DFT results

Formula, Symmetry, Case, Functional, Remark, Surface energy [J/m2]
(100)-oriented Cu2SiO3 surface, "P2_12_12_1, No. 19", -, r2SCAN meta-GGA, -, 0.73
Ba2CuNbO6, Fm-3m, (111) surface, r2SCAN meta-GGA, may be polar, 1.34
(100)-oriented ScTiN2 surface, "Fd-3m, No. 227", -, r2SCAN meta-GGA, -, 1.43
FeSbSe, P21/c, "(100) surface, no spin", r²SCAN+rVV10, -, 1.32